Crystal & Case & Theory & Remark & Excess energy over the mean of the next higher and next lower charge states (positive means never the ground state) [eV] \\
\hline
amorphous In-Ga-Zn oxide (In:Ga:Zn = 3:1:1) & O vacancy with one H 2.4 Å away (charge 0; as H on metal; the missing O was bonded to 3 In and 1 Ga; the metals nearest to the vacant site are Ga at 1.6 Å, In at 2.3 Å, In at 2.5 Å, In at 3.6 Å and Ga at 3.8 Å) & HSE06 & not checked against measurements; a learned potential made the glass; it may ionize in a larger cell & 1.27 \\
amorphous mixed oxide of indium, gallium and zinc in the atomic proportions 4:2:3 & O vacancy with one H 3.5 Å away (charge 0; as H on metal; the missing O was bonded to 1 In, 1 Ga and 2 Zn; the metals nearest to the vacant site are In at 1.7 Å, In at 2.2 Å, In at 2.3 Å, Zn at 2.9 Å and Ga at 3.4 Å) & HSE06 & not checked against measurements; a learned potential made the glass & 1.20 \\
glassy InGaZnO$_4$ & O vacancy holding one H (charge 0; as H on metal; the missing O was bonded to 3 In and 1 Zn; nearest metals Zn at 1.8 Å, In at 1.9 Å, In at 2.3 Å, In at 2.3 Å and Ga at 3.5 Å) & HSE06 & not checked against measurements; a learned potential made the glass; it may ionize in a larger cell & 0.42 \\
gallium zinc oxide (amorphous, 1 Ga per 1 Zn) & O vacancy with one H 2.5 Å away (charge 0; as H on metal; the missing O was bonded to 1 Ga and 2 Zn; the metals nearest to the vacant site are Ga at 1.6 Å, Zn at 1.7 Å, Zn at 2.3 Å, Ga at 3.2 Å and Ga at 3.4 Å) & HSE06 & not checked against measurements; a learned potential made the glass & 1.36 \\